First-principles data

We ran r²SCAN on C1 F1 N2 Sc1 (Pmmm, #47) and found that its electronic dielectric permittivity ε$_{el}$ (r2SCAN meta-GGA) is 3.60.
We ran r²SCAN+rVV10 on NaCaP (sodium calcium phosphide) (P$\bar{6}$2m, #189) and found that its dimensionless Fröhlich parameter α (electrons) is 1.13, its large-polaron binding energy E$_p$ (electrons) is 39.8 meV, its Fröhlich hole–LO-phonon coupling constant α is 1.62, its Fröhlich polaron binding energy for holes is 57.7 meV, its mean longitudinal optical phonon energy ħω_LO is 35 meV and its ε$_{static}$ (polaron model input) is 17.5.